First-principles data

Formula	Symmetry	Method	Result
RbNaMg₂P₂	No. 99	SG4	elastic constant C13 15.10 GPa; elastic constant C33 24.90 GPa; elastic constant C44 10.22 GPa; ν (Hill average) 0.233; speed of sound (longitudinal, polycrystalline) 4.367 km/s; speed of sound (shear waves, polycrystal) 2.577 km/s
VAu	No. 129	PBEsol	elastic constant C13 171.8 GPa; elastic constant C33 229.5 GPa; elastic constant C44 64.59 GPa; maximum spin magnetic moment on a single atom 0.357 Bohr magnetons; isotropically averaged Drude plasma energy 4.264 eV; basal-plane Drude plasma energy ħω_p 4.678 eV
MgRh₂Si	No. 123	PBEsol	elastic constant C13 132.4 GPa; elastic constant C33 150.0 GPa; elastic constant C44 85.24 GPa; isotropically averaged Drude plasma energy 4.952 eV; basal-plane Drude plasma energy ħω_p 4.700 eV; ωp ∥ c 5.422 eV
CsNaCdS2	I-4m2	PBEsol	elastic constant C13 12.89 GPa; elastic constant C33 34.10 GPa; elastic constant C44 8.21 GPa; ν (Hill average) 0.273; speed of sound (longitudinal, polycrystalline) 3.182 km/s; speed of sound (shear waves, polycrystal) 1.779 km/s
Y2ZnAl	P4/mmm	HSE06	elastic constant C13 48.18 GPa; elastic constant C33 101.5 GPa; elastic constant C44 66.30 GPa; ν (Hill average) 0.215; speed of sound (longitudinal, polycrystalline) 5.079 km/s; speed of sound (shear waves, polycrystal) 3.062 km/s
Ni₂AgGa	No. 139	PBEsol	elastic constant C13 157.1 GPa; elastic constant C33 205.6 GPa; elastic constant C44 73.79 GPa; ν (Hill average) 0.373; speed of sound (longitudinal, polycrystalline) 4.942 km/s; speed of sound (shear waves, polycrystal) 2.224 km/s
CdInPSe	No. 160	PBEsol	elastic constant C13 37.86 GPa; elastic constant C33 104.9 GPa; elastic constant C44 19.59 GPa; ν (Hill average) 0.326; speed of sound (longitudinal, polycrystalline) 4.143 km/s; speed of sound (shear waves, polycrystal) 2.106 km/s
Pd2PtAl	P4/mmm	PBEsol	elastic constant C13 191.0 GPa; elastic constant C33 250.1 GPa; elastic constant C44 103.1 GPa; ν (Hill average) 0.356; speed of sound (longitudinal, polycrystalline) 4.855 km/s; speed of sound (shear waves, polycrystal) 2.298 km/s
Al₃P₂As	No. 119	PBEsol	elastic constant C13 61.98 GPa; elastic constant C33 120.4 GPa; elastic constant C44 56.62 GPa; ν (Hill average) 0.273; empirically predicted hardness HV 6.614 GPa; speed of sound (longitudinal, polycrystalline) 7.027 km/s
CaPbTe₂	No. 123	PBEsol	elastic constant C13 10.11 GPa; elastic constant C33 111.2 GPa; elastic constant C44 13.27 GPa; ν (Hill average) 0.264; speed of sound (longitudinal, polycrystalline) 3.433 km/s; speed of sound (shear waves, polycrystal) 1.944 km/s
SrAgO₂	No. 123	PBEsol	elastic constant C13 29.55 GPa; elastic constant C33 137.4 GPa; elastic constant C44 27.51 GPa; ν (Hill average) 0.290; speed of sound (longitudinal, polycrystalline) 5.188 km/s; speed of sound (shear waves, polycrystal) 2.820 km/s
TiGa2Al	I4/mmm	PBEsol	elastic constant C13 54.47 GPa; elastic constant C33 214.0 GPa; elastic constant C44 86.83 GPa; isotropically averaged Drude plasma energy 4.417 eV; basal-plane Drude plasma energy ħω_p 4.511 eV; ωp ∥ c 4.221 eV
BaBi2Se4	R-3m	rVV10	elastic constant C13 27.71 GPa; elastic constant C33 49.46 GPa; elastic constant C44 26.90 GPa; ν (Hill average) 0.274
KBrF₂	No. 194	BLYP	elastic constant C13 14.67 GPa; elastic constant C33 36.16 GPa; elastic constant C44 1.26 GPa; ν (Hill average) 0.407
Ru₂CuAl	No. 123	PBEsol	elastic constant C13 196.9 GPa; elastic constant C33 301.4 GPa; elastic constant C44 173.2 GPa; ν (Hill average) 0.297; speed of sound (longitudinal, polycrystalline) 6.310 km/s; speed of sound (shear waves, polycrystal) 3.389 km/s
Zr2CuZn	P4/mmm	PBEsol	elastic constant C13 113.7 GPa; elastic constant C33 139.9 GPa; elastic constant C44 47.09 GPa; ν (Hill average) 0.387; speed of sound (longitudinal, polycrystalline) 4.664 km/s; speed of sound (shear waves, polycrystal) 2.006 km/s
Rb₃KS₂	No. 115	PBEsol	elastic constant C13 11.07 GPa; elastic constant C33 32.29 GPa; elastic constant C44 6.89 GPa; ν (Hill average) 0.303; speed of sound (longitudinal, polycrystalline) 3.276 km/s; speed of sound (shear waves, polycrystal) 1.741 km/s
Ca3SeC3	P-6m2	SG4	elastic constant C13 21.51 GPa; elastic constant C33 130.0 GPa; elastic constant C44 27.84 GPa; ν (Hill average) 0.289; speed of sound (longitudinal, polycrystalline) 5.883 km/s; speed of sound (shear waves, polycrystal) 3.203 km/s
VRh₂Ni	No. 123	PBEsol	elastic constant C13 205.8 GPa; elastic constant C33 389.7 GPa; elastic constant C44 166.1 GPa; ν (Hill average) 0.283; speed of sound (longitudinal, polycrystalline) 6.561 km/s; speed of sound (shear waves, polycrystal) 3.608 km/s
CaLuSe2	R-3m	PBEsol	elastic constant C13 51.01 GPa; elastic constant C33 109.1 GPa; elastic constant C44 61.54 GPa; isotropically averaged Drude plasma energy 4.735 eV; basal-plane Drude plasma energy ħω_p 5.056 eV; ωp ∥ c 4.018 eV
Y₂MgAl	No. 123	HSE12s	elastic constant C13 43.24 GPa; elastic constant C33 73.71 GPa; elastic constant C44 61.98 GPa; ν (Hill average) 0.222; speed of sound (longitudinal, polycrystalline) 5.248 km/s; speed of sound (shear waves, polycrystal) 3.139 km/s
InAl3AsSb3	R3m	HSE06	elastic constant C13 29.60 GPa; elastic constant C33 113.3 GPa; elastic constant C44 27.68 GPa; ν (Hill average) 0.263; empirically predicted hardness HV 4.738 GPa; speed of sound (longitudinal, polycrystalline) 4.631 km/s
NbCu₃	No. 139	r2SCAN	elastic constant C13 163.1 GPa; elastic constant C33 203.1 GPa; elastic constant C44 101.3 GPa; ν (Hill average) 0.362; speed of sound (longitudinal, polycrystalline) 5.259 km/s; speed of sound (shear waves, polycrystal) 2.448 km/s
ScAgS₂	No. 113	r2SCAN	elastic constant C13 59.32 GPa; elastic constant C33 117.3 GPa; elastic constant C44 40.15 GPa; ν (Hill average) 0.296; speed of sound (longitudinal, polycrystalline) 5.154 km/s; speed of sound (shear waves, polycrystal) 2.772 km/s
Be3CdZn2Se6	P3m1	PBEsol	elastic constant C13 38.23 GPa; elastic constant C33 152.7 GPa; elastic constant C44 24.88 GPa; ν (Hill average) 0.298; speed of sound (longitudinal, polycrystalline) 4.630 km/s; speed of sound (shear waves, polycrystal) 2.485 km/s
Pb2Sb2STe4	R3m	LDA	elastic constant C13 27.50 GPa; elastic constant C33 50.68 GPa; elastic constant C44 4.33 GPa; ν (Hill average) 0.381
CsLi₂As	No. 166	PBEsol	elastic constant C13 0.50 GPa; elastic constant C33 38.84 GPa; elastic constant C44 4.74 GPa; ν (Hill average) 0.226
NaGaSbH	P3m1	PBEsol	elastic constant C13 12.44 GPa; elastic constant C33 27.84 GPa; elastic constant C44 13.28 GPa; ν (Hill average) 0.234; speed of sound (longitudinal, polycrystalline) 3.524 km/s; speed of sound (shear waves, polycrystal) 2.077 km/s
SrZnSbH	No. 156	PBEsol	elastic constant C13 23.75 GPa; elastic constant C33 60.78 GPa; elastic constant C44 35.49 GPa; ν (Hill average) 0.214; speed of sound (longitudinal, polycrystalline) 4.102 km/s; speed of sound (shear waves, polycrystal) 2.475 km/s
FeCoS₂	No. 115	rVV10	elastic constant C13 19.22 GPa; elastic constant C33 44.45 GPa; elastic constant C44 10.86 GPa; ν (Hill average) 0.253
Ga5P2As2Sb	I-4m2	PBEsol	elastic constant C13 49.90 GPa; elastic constant C33 111.0 GPa; elastic constant C44 53.04 GPa; ν (Hill average) 0.246; empirically predicted hardness HV 6.499 GPa; speed of sound (longitudinal, polycrystalline) 5.054 km/s
BaLaIn₂	No. 123	HSE06	elastic constant C13 27.77 GPa; elastic constant C33 50.03 GPa; elastic constant C44 27.76 GPa; ν (Hill average) 0.271; speed of sound (longitudinal, polycrystalline) 3.115 km/s; speed of sound (shear waves, polycrystal) 1.747 km/s